First-principles data

[G0W0 from r²SCAN] Cs4AuI3 in Im-3m, against: Si: calculated Eg^G₀W₀ = 5.09 eV
[G0W0 from r²SCAN] AlNbF8 in P-1, No. 2: calculated Eg^G₀W₀ = 9.97 eV
[G0W0 from r²SCAN] CsAlSi3P4 in P21/m: calculated Eg^G₀W₀ = 2.44 eV
[G0W0 from r²SCAN] Bi5Mo2O11Cl5 in P-1, No. 2: calculated Eg^G₀W₀ = 3.48 eV
[G0W0 from r²SCAN] In5O5(OH)Cl4 in Cmc21, No. 36: calculated Eg^G₀W₀ = 3.99 eV
[G0W0 from r²SCAN] Ge9Se16F4 in P1, No. 1: calculated Eg^G₀W₀ = 2.98 eV
[G0W0 from r²SCAN] Cd5(SH)S4Cl in Pmn21, No. 31: calculated Eg^G₀W₀ = 2.64 eV
[G0W0 from r²SCAN] Li2CaOS in P63/mmc: calculated Eg^G₀W₀ = 5.95 eV
[G0W0 from r²SCAN] LiGeSeS in P-1, No. 2, against: water: calculated Eg^G₀W₀ = 2.91 eV
[G0W0 from r²SCAN] LiTlBa2Mg4W2O8(PO4)4 in C2, No. 5: calculated Eg^G₀W₀ = 4.73 eV
[G0W0 from r²SCAN] Tm2O2(CN2) in P-3m1 (remark: 4f levels left out): calculated Eg^G₀W₀ = 6.10 eV
[G0W0 from r²SCAN] KNa3Pt4As4S8 in P1, No. 1, against: InP: calculated Eg^G₀W₀ = 2.74 eV